Simulation summary

With rev-vdW-DF2//r2SCAN+rVV10, we obtain for the reaction Hf* + 4 F* + 2 Ga(NMe2)3(g) → Hf vacancy + HfF2(NMe2)2(g) + 2 GaF(NMe2)2(g) at a top Hf atom (originally bonded to 5 F and 1 O) on amorphous HfO2 with 6.7 F/nm² (lateral cell area of 1.19 nm²) (remark: r2SCAN+rVV10 missed its lab check on which materials etch; one patch of a glass that a learned potential made; the surface is metastable, as it has a lower form) an energy of the overall reaction per atom removed of 4.18 eV.

With r²SCAN, we obtain for interstitial C atom in a symmetric Mo(110)/amorphous Al2O3/Mo(110) structure (interface #1, 1.3 Å from the electrode's outermost atomic layer, 8.9×10¹³/cm²) (remark: one site in one model) a Bader electron transfer from the defect to the electrode of -1.03, a shortest bond distance from the C atom, to a neighboring Al of 2.03 angstrom and a net atomic charge of C from Bader analysis of -2.03 e.

With r2SCAN+rVV10, we obtain for the reaction N-H* + MoOF4 → N-MoF4(OH)* on non-crystalline Si3N4 with 4.3 surface NH2 and 4.3 surface NH per square nanometer (lateral cell area: 1.16 nm²) (remark: one patch of a glass that a learned potential made; the saddle may be that of another motion; the slab has a lower form) a Bader atomic charge of the Mo atom taking part in the reaction, at the transition state of 3.02 e and a Bader atomic charge of the O atom taking part in the reaction, at the transition state of -1.08 e.

With scalar-relativistic r2SCAN, we obtain for an isolated pair of neutral Zn and Rh atoms (lowest electronic state found, spin-unrestricted) a total spin squared ⟨S²⟩ at an interatomic distance of 1.3 Å of 0.76, a total spin squared ⟨S²⟩ at an interatomic distance of 1.4 Å of 0.76, a total spin squared ⟨S²⟩ at an interatomic distance of 1.5 Å of 0.75, a total spin squared ⟨S²⟩ at an interatomic distance of 1.6 Å of 0.75, a total spin squared ⟨S²⟩ at an interatomic distance of 1.8 Å of 0.79 and a total spin squared ⟨S²⟩ at an interatomic distance of 2 Å of 0.86.

With PBEsol ΔSCF on r2SCAN+rVV10 geometries, we obtain for a C atom (bonded to H and 2 C, and to Ni of the surface) of intact adsorbed thiophene on bare, unpassivated NiSi(010) (space group No. 62, Pnma setting, b shortest) (adsorbed at a surface density of 0.89 × 10¹⁴ per cm²) (remark: its lab check passed, but had no case like this; the thin slab distorts; the surface is metastable, as it has a lower form) a C 1s binding energy (referenced to the Fermi level, calibrated to one measured line) of 284.72 eV.

Calculations on the formation of H2O and GeHCl(GeH3)2 from HCl and GeH(OH)(GeH3)2 in aqueous solution (un-ionized molecules at 1 M in pure water, without explicit solvation) with r2SCAN-D4/SMD//B3LYP-D4 (remark: checked against only a few measurements) yield a ΔrG(25 °C) of -54.7 kJ mol⁻¹.

Calculations on a Ga substitutional in alpha-germanium with r2SCAN with HSE06 band edges (remark: this method missed its lab check) yield a highest thermodynamically stable charge state of 0.00 e and a lowest thermodynamically stable charge state of -1 e.

With RPBE + defect scattering theory, we obtain for Ni on the Si site in niobium disilicide (P6222, No. 180) (remark: not checked against measurements) a Δρ0,avg/c in the dilute limit of 50.7 μΩ cm per at.%.

With r2SCAN+rVV10//rev-vdW-DF2, we obtain for Ru(PF3) adsorbed on Ru(0001) precovered with 5.9 P per nm² (1.02 nm² cell) (remark: the same calculation in rev-vdW-DF2 missed its lab check on clean surfaces; the surface itself rearranges) an E_f (vs. Ru(s), HF(g), PH3(g), H2(g)) of -3.07 eV.

With transition-state theory on optB88-vdW//r2SCAN+rVV10, we obtain for the reaction Si(nBu)(OH)3 → C4H11O3Si* + H* (by O-H scission; Si(nBu)(OH)3 = butyltrihydroxysilane) on W(110) (clean surface) (1.13 nm² surface unit cell, gas-phase pressure of 10 Pa) (remark: r2SCAN+rVV10 missed its lab check on sticking probabilities; the adsorbed molecule has a nearly broken bond; with estimated vibrations) an Arrhenius activation energy of the reaction from the adsorbed state at 250 °C of 0.47 eV and a lg(k/s⁻¹) for the reaction starting from the adsorbed state, 250 °C of 8.9.

Calculations on an O atom (neighbours Ga at 1.85 Å (which has 4 O), In at 2.08 Å (3 O), In at 2.26 Å (6 O); 3.91 Å from the defect) at an O vacancy holding one H (charge -1; as H on metal; the missing O was bonded to 1 In and 3 Zn; nearest metals Zn at 1.7 Å, Zn at 1.9 Å, Zn at 2.6 Å, In at 3.1 Å and Ga at 3.3 Å) in amorphous InGaZnO4 with LAK on r2SCAN geometries (remark: such values missed their lab check; a learned potential made the glass; metals trap two of the electrons, and in HSE06 such forms are almost never as stable as charge +1) yield a NQCC C_Q for ¹⁷O of -3.03 MHz and an asymmetry ηQ of the quadrupole coupling tensor of 0.65.

With r2SCAN-D4//ωB97X-D3(BJ), we obtain for the gas-phase dissociative ionization e⁻ + ZrMeCl3 → ZrMeCl2⁺ + Cl + 2 e⁻ (remark: not checked against measurements) a reaction threshold energy from thermochemistry at 0 K of 12.37 eV.